First-principles data

C2H4 adsorbed on Rh(111) precovered with 4.0 C per nm², 1.01 nm² cell / rev-vdW-DF2 / d_min(C–Rh), adsorbate C to surface Rh: 2.18 angstrom / intra-adsorbate C–H bond length: 1.09 angstrom / d_C–C of the adsorbed species: 1.41 angstrom